amorphous InGaZnO4 of low density (5.53 g/cm³), Zn atom (bonded to 4 O at 1.91 to 2.09 Å), defect-free, quenched sample 8 by HSE06 on r²SCAN geometries (remark: such values missed their lab check; a learned potential made the glass) => ⁶⁷Zn quadrupole coupling constant (C_Q) 20.7 MHz